Compound, Space group, Theory, Average Bader volume per Cs atom [Å3], Average Bader volume per Ca atom [Å3], Average Bader volume per Cu atom [Å3], Average Bader volume per F atom [Å3]
Cu3CaCs2F12, "R-3m, no. 166", DFT (r2SCAN), 37.1, 11.7, 7.3, 14.5